Calculated properties

hybrid DFT (HSE06) predicts that interstitial H near the interface of amorphous La2O3 on amorphous HfO2 (3.8 Å into the amorphous HfO2 from interface 1, bonded to 1 O at charge +1, bonded to 2 Hf + 2 La at charge -1) (remark: one site in one model; a metastable level; its depth differs with its charge; this method missed its lab check; includes rebonding) has a vertical level above valence band of amorphous La2O3 (charge 0 to -1) of 3.98 eV, a relaxation energy after the vertical transition (charge 0 to -1) of 2.92 eV, a vertical level above valence band of amorphous La2O3 (charge -1 to 0) of -0.07 eV, a relaxation energy after the vertical transition (charge -1 to 0) of 1.13 eV and a mass-weighted displacement ΔQ between the charge states (0/-1) of 20.8 amu^½ Å.
hybrid DFT (HSE06) predicts that an O vacancy near the interface of amorphous La2O3 on amorphous SiO2 (4.9 Å into the amorphous La2O3 from interface 2, at a site bonded to 4 La) (remark: one site in one model; the glass itself may hold the carrier; this method missed its lab check) has a vertical level above valence band of amorphous La2O3 (charge +1 to 0) of 4.85 eV, a relaxation energy after the vertical transition (charge +1 to 0) of 0.63 eV, a vertical level above valence band of amorphous La2O3 (charge 0 to +1) of 3.49 eV, a relaxation energy after the vertical transition (charge 0 to +1) of 0.74 eV and a mass-weighted displacement ΔQ between the charge states (+1/0) of 4.6 amu^½ Å.